LAK on r2SCAN geometries predicts that an In atom (bonded to 4 O and 1 H; to 5 O without the defect; 2.01 Å from the defect) at an O vacancy holding one H (charge +1; as H on metal; the missing O was bonded to 1 In and 2 Zn; nearest metals Zn at 2.0 Å, In at 2.1 Å, Zn at 2.3 Å, Ga at 2.8 Å and Ga at 3.0 Å) in amorphous InGaZnO4 (remark: such values missed their lab check, which had only other elements; a learned potential made the glass) has a quadrupole coupling C_Q of ¹¹⁵In of -168 MHz.